Formula	Symmetry	Case	Method	Remark	Result
amorphous In-Ga-Zn oxide (In:Ga:Zn = 1:1:2)	-	O atom (neighbours Zn at 1.96 Å (which has 4 O), Ga at 2.03 Å (5 O), In at 2.11 Å (6 O), In at 2.29 Å (5 O); 2.42 Å from the defect) at interstitial H (charge -1; as H on metal; nearest metals Ga at 1.7 Å, Zn at 2.2 Å, In at 2.2 Å, Zn at 2.8 Å and In at 3.1 Å)	HSE06 ΔSCF on r²SCAN geometries	not checked against measurements; a learned potential made the glass; usually not the lowest form at this charge; without the cell's charged background, about 0.2 eV higher per unit of positive charge	ΔBE(O 1s) relative to the O mean in the defect-free film -0.57 eV
non-crystalline In-Ga oxide of metal composition In:Ga = 1:2	-	O atom (of a hydroxyl; neighbours Ga at 1.93 Å (which has 5 O), In at 2.41 Å (7 O); H at 0.971 Å; 0.97 Å from the defect) at interstitial H (charge +1; as a hydroxyl; nearest metals Ga at 2.3 Å, In at 2.7 Å, Ga at 3.1 Å, In at 3.3 Å and Ga at 3.3 Å)	r²SCAN ΔSCF	a learned potential made the glass; without the cell's charged background, about 0.2 eV higher per unit of positive charge	ΔBE(O 1s) relative to the O mean in the defect-free film 1.74 eV
a-InGaZnO (In:Ga:Zn = 1:1:4)	-	hydroxyl's O at interstitial H (charge -1; with two electrons trapped on metals)	r²SCAN ΔSCF	a learned potential made the glass; without the cell's charged background, about 0.2 eV higher per unit of positive charge; most sites may ionize in a larger cell; some sites aren't minima in HSE06; some sites include a lasting rearrangement of the glass; most sites are probably less stable than at charge +1	O 1s BE shift vs. the defect-free film's O mean (average of the 7 sites with 3 Zn as bonded neighbors) 1.12 eV
a-InGaZnO (In:Ga:Zn = 1:2:1)	-	O atom (neighbours Ga at 1.88 Å (which has 4 O), Ga at 1.99 Å (4 O), Zn at 2.11 Å (4 O), Ga at 2.12 Å (4 O); 3.59 Å from the defect) at interstitial H (charge -1; as H on metal; nearest metals Ga at 1.6 Å, In at 2.1 Å, Zn at 2.9 Å, Zn at 3.4 Å and Zn at 3.4 Å)	HSE06 ΔSCF on r²SCAN geometries	not checked against measurements; a learned potential made the glass; usually not the lowest form at this charge; includes a lasting rearrangement of the glass; without the cell's charged background, about 0.2 eV higher per unit of positive charge	ΔBE(O 1s) relative to the O mean in the defect-free film 0.73 eV
SiO2 on Si0.75Ge0.25(110) biaxially strained to the Si lattice constant	-	O atom (bonded to 2 Si at 1.62 to 1.64 Å with an angle of 127°; 2.3 Å from the defect's centre; 2.3 Å into the amorphous SiO2 from the interface) at an O vacancy (charge 0; 0.6 Å into the amorphous SiO2 from the interface) in a stack	HSE06 ΔSCF	atoms' shifts narrowly missed their lab check; one small model of the interface	ΔE_B(O 1s) referenced to the average line position inside the a-SiO2 layer without the defect -0.52 eV
monoclinic Ga2O3	-	Hf atom occupying a Ga lattice site adjacent to a Zn atom occupying a Ga lattice site, charge 0, on the Ga site with 6 O at 1.94 to 2.07 Å, atom: O with 1 Ga at 1.83 Å, 1 Hf at 1.97 Å and 1 Zn at 2.09 Å, 2.0 Å from the defect	HSE06 ΔSCF on r²SCAN geometries	such values missed their lab check	ΔE_B(O 1s) relative to the same site in the perfect lattice -0.05 eV; O 1s core-level binding energy shift relative to the average over O sites in the perfect crystal -0.28 eV
amorphous In-Ga-Zn oxide (In:Ga:Zn = 3:1:1)	-	O atom (of a hydroxyl; neighbours Ga at 2.16 Å (which has 5 O), In at 2.20 Å (6 O), In at 2.20 Å (6 O); H at 0.969 Å; 0.97 Å from the defect) at an O vacancy holding two H (charge +2; as one H on metal and a hydroxyl; the missing O was bonded to 4 In; nearest metals In at 2.1 Å, In at 2.5 Å, In at 2.6 Å, In at 3.1 Å and In at 3.7 Å)	HSE06 ΔSCF on r²SCAN geometries	a learned potential made the glass; without the cell's charged background, about 0.2 eV higher per unit of positive charge	ΔBE(O 1s) relative to the O mean in the defect-free film 1.81 eV
amorphous HfO2/amorphous InGaZn4O7 heterostructure	-	O atom (bonded to 2 Zn at 1.95 to 1.97 Å and 1 Hf at 2.06 Å; 3.1 Å from the defect's centre; 0.5 Å into the amorphous InGaZn4O7 from the interface) at an O vacancy (charge 0; 2.7 Å into the amorphous InGaZn4O7 from the interface) in a stack	HSE06 ΔSCF	atoms' shifts narrowly missed their lab check; one small model of the interface	ΔE_B(O 1s) referenced to the average line position inside the a-InGaZn4O7 layer without the defect -0.34 eV
amorphous In-Ga oxide (In:Ga = 3:1)	-	hydroxyl's O at interstitial H (charge +1)	HSE06 ΔSCF on r²SCAN geometries	a learned potential made the glass; without the cell's charged background, about 0.2 eV higher per unit of positive charge; some sites aren't minima in HSE06; some sites include a lasting rearrangement of the glass	O 1s core-level shift (CLS) averaged over 33 sites and referenced to the mean O binding energy in the defect-free film 1.57 eV; minimum ΔE_B(O 1s) over 33 sites, referenced to the mean for O in the defect-free film 0.94 eV; O 1s core-level binding energy shift relative to the O average in the defect-free film (maximum over 33 sites) 2.85 eV; O 1s core-level binding energy shift relative to the O average in the defect-free film, averaged over the 9 sites bonded to 2 In and 1 Ga 1.72 eV; O 1s BE shift vs. the defect-free film's O mean (average of the 17 sites with 3 In as bonded neighbors) 1.48 eV; O 1s core-level binding energy shift relative to the O average in the defect-free film, averaged over the 3 sites bonded to 1 In and 1 Ga 1.64 eV
a-InGaZnO (In:Ga:Zn = 1:4:1)	-	O atom (neighbours Ga at 1.91 Å (which has 5 O), Zn at 2.12 Å (4 O), In at 2.12 Å (5 O), In at 2.37 Å (6 O); 2.41 Å from the defect) at an O vacancy (charge +2; the missing O was bonded to 2 Ga and 1 Zn; nearest metals Ga at 1.9 Å, Zn at 2.1 Å, Ga at 2.6 Å, Ga at 3.4 Å and Ga at 3.4 Å)	LAK ΔSCF on r²SCAN geometries	not checked against measurements; a learned potential made the glass; includes a lasting rearrangement of the glass; without the cell's charged background, about 0.2 eV higher per unit of positive charge	ΔBE(O 1s) relative to the O mean in the defect-free film -0.11 eV
Ru(0001)-p(2×2)-O (θ = 1/4, hcp sites)	-	O atom (in C12H9Co2O6; bonded to C, and to Ru of the surface; O-C 1.28 Å, O-surface Ru 2.11 Å) of reacted dicobalt hexacarbonyl tert-butylacetylene (split into C12H9Co2O6 (on O and Ru) and H (on Ru)), adsorbed at a surface density of 0.57 × 10¹⁴ per cm²	RPBE ΔSCF on r²SCAN+rVV10 geometries	not checked against measurements; other products may be lower	ΔE_B(O 1s) + Φ(adsorbate-free surface), relative to gaseous Co2(CO)6(HC≡CtBu), O bonded to C -3.74 eV
hydroxylated hexagonal La2O3(0001), with 10.0 OH per nm²	-	surface O atom (bonded to 5 La; 3.3 Å below the adsorbate-free surface's top heavy atom) beside reacted F2 (split into 2 × F (on La)), coverage 0.83 per nm²	PBEsol ΔSCF on r²SCAN+rVV10 geometries	its lab check passed, but had no case like this; one of several forms of this termination; the surface is metastable, as it has a lower form; the substrate's O line converged slowly; other products may be lower; a little less sure, as it converged slowly	O 1s BE shift from the substrate signal -0.25 eV
clean monoclinic HfO2(-111) surface	-	O atom (bonded to C) of intact adsorbed CO, adsorbed at a surface density of 0.76 × 10¹⁴ per cm²	HSE06 ΔSCF on r²SCAN+rVV10 geometries	not checked against measurements; less sure, as electrons probably drifted into a level that the hole pulls down	chemical shift ΔE_b of the oxygen 1s binding energy relative to oxygen bonded to carbon in CO vapour -1.52 eV
Al2O3/4H-SiC(0001) stack	-	O atom (bonded to 1 Si at 1.70 Å and 2 Al at 1.90 to 1.96 Å; 2.7 Å from the defect's centre; 0.8 Å into the amorphous Al2O3 from the interface at the Si face (0001) of 4H-SiC) at interstitial H (charge -1; 2.8 Å into the amorphous Al2O3 from the interface at the Si face (0001) of 4H-SiC) in a stack	r²SCAN ΔSCF on HSE06 geometries	atoms' shifts narrowly missed their lab check; one small model of the interface; includes a wider rearrangement of the stack; atoms move off their sites	ΔE_B(O 1s) relative to the same atom in the defect-free system 1.28 eV
a-InGaZnO (In:Ga:Zn = 3:2:1)	-	O atom (neighbours Ga at 1.84 Å (which has 5 O), In at 2.03 Å (5 O), In at 2.15 Å (6 O)), defect-free, melt-quenched sample 4	LAK ΔSCF on r²SCAN geometries	not checked against measurements; a learned potential made the glass	ΔBE(O 1s) relative to the O mean in the defect-free film -0.14 eV
non-crystalline In-Ga oxide of metal composition In:Ga = 1:5	-	O atom (neighbours Ga at 1.84 Å (which has 4 O), In at 2.13 Å (5 O), In at 2.18 Å (6 O); 2.51 Å from the defect) at an O vacancy (charge 0; the missing O was bonded to 1 In and 2 Ga; nearest metals Ga at 1.5 Å, Ga at 1.7 Å, In at 2.2 Å, Ga at 3.5 Å and Ga at 3.6 Å)	r²SCAN ΔSCF	not checked against measurements; a learned potential made the glass	ΔBE(O 1s) relative to the O mean in the defect-free film -0.03 eV
amorphous Al2O3/amorphous InGaZnO4 heterostructure	-	O atom (bonded to 2 Al at 1.72 Å with an angle of 133°; 2.8 Å from the defect's centre; 2.1 Å into the amorphous Al2O3 from the interface) at an O vacancy with added N (charge -1; 1.8 Å into the amorphous Al2O3 from the interface) in a stack	HSE06 ΔSCF	atoms' shifts narrowly missed their lab check; one small model of the interface	ΔE_B(O 1s) referenced to the average line position inside the a-Al2O3 layer without the defect -1.64 eV
amorphous In-Zn oxide (In:Zn = 1:5)	-	O atom (neighbours Zn at 1.91 Å (which has 4 O), Zn at 1.92 Å (4 O), Zn at 1.95 Å (3 O), Zn at 2.01 Å (4 O); 2.63 Å from the defect) at an O vacancy holding one H (charge +1; as H on metal; the missing O was bonded to 4 Zn; nearest metals Zn at 1.9 Å, Zn at 2.0 Å, Zn at 2.0 Å, Zn at 2.6 Å and In at 3.0 Å)	r²SCAN ΔSCF	not checked against measurements; a learned potential made the glass; without the cell's charged background, about 0.2 eV higher per unit of positive charge	ΔBE(O 1s) relative to the O mean in the defect-free film 0.34 eV
non-crystalline Ga-Zn oxide of metal composition Ga:Zn = 1:5	-	O atom (of a hydroxyl; neighbours Ga at 1.89 Å (which has 4 O), Zn at 2.10 Å (3 O), Zn at 2.44 Å (5 O); H at 0.995 Å; 1.0 Å from the defect) at an O vacancy holding two H (charge +2; as one H on metal and a hydroxyl; the missing O was bonded to 4 Zn; nearest metals Zn at 1.9 Å, Zn at 2.0 Å, Zn at 2.4 Å, Zn at 2.7 Å and Zn at 3.5 Å)	HSE06 ΔSCF on r²SCAN geometries	a learned potential made the glass; without the cell's charged background, about 0.2 eV higher per unit of positive charge	ΔBE(O 1s) relative to the O mean in the defect-free film 1.60 eV
non-crystalline In-Ga oxide of metal composition In:Ga = 2:1	-	O atom (neighbours Ga at 1.89 Å (which has 6 O), In at 2.23 Å (6 O), In at 2.26 Å (6 O), In at 2.28 Å (4 O); 3.51 Å from the defect) at an O vacancy (charge 0; the missing O was bonded to 2 In and 2 Ga; nearest metals In at 1.7 Å, Ga at 1.7 Å, In at 2.1 Å, Ga at 2.9 Å and Ga at 3.6 Å)	LAK ΔSCF on r²SCAN geometries	not checked against measurements; a learned potential made the glass; includes a lasting rearrangement of the glass	ΔBE(O 1s) relative to the O mean in the defect-free film -0.49 eV
cuprite (Cu2O)	-	Zn atom occupying a Cu lattice site adjacent to a Cu monovacancy, charge 0, atom: O with 3 Cu at 1.86 to 1.87 Å and 1 Zn at 2.02 Å, 1.6 Å from the defect	HSE06 ΔSCF on r²SCAN geometries	such values missed their lab check	O 1s core-level shift relative to the perfect crystal -0.32 eV
monoclinic ZrO2	P21/c	Al on Zr's site next to C on O's site, charge +3, on the O site with 3 Zr at 2.05 to 2.16 Å, atom: O with 1 C at 1.27 Å and 2 Zr at 2.18 to 2.37 Å, 1.3 Å from the defect	PBEsol ΔSCF on r²SCAN geometries	such values missed their lab check	ΔE_B(O 1s) relative to the same site in the perfect lattice 3.24 eV; O 1s core-level binding energy shift relative to the average over O sites in the perfect crystal 3.01 eV
non-crystalline Ga-Zn oxide of metal composition Ga:Zn = 1:1	-	O atom (of a hydroxyl; neighbours Zn at 2.05 Å (which has 4 O), Ga at 2.08 Å (5 O), Zn at 2.15 Å (4 O); H at 0.978 Å; 0.98 Å from the defect) at interstitial H (charge +1; as a hydroxyl; nearest metals Zn at 2.4 Å, Ga at 2.4 Å, Zn at 2.4 Å, Ga at 2.6 Å and Zn at 3.0 Å)	LAK ΔSCF on r²SCAN geometries	a learned potential made the glass; without the cell's charged background, about 0.2 eV higher per unit of positive charge	ΔBE(O 1s) relative to the O mean in the defect-free film 1.69 eV
amorphous In2O3 (a-In2O3)	-	O atom (of a hydroxyl; neighbours In at 2.14 Å (which has 5 O), In at 2.27 Å (6 O), In at 2.42 Å (6 O); H at 1.015 Å; 1.02 Å from the defect) at interstitial H (charge +1; as a hydroxyl; nearest metals In at 2.5 Å, In at 2.6 Å, In at 2.7 Å, In at 2.8 Å and In at 2.9 Å)	LAK ΔSCF on r²SCAN geometries	a learned potential made the glass; without the cell's charged background, about 0.2 eV higher per unit of positive charge	ΔBE(O 1s) relative to the O mean in the defect-free film 1.83 eV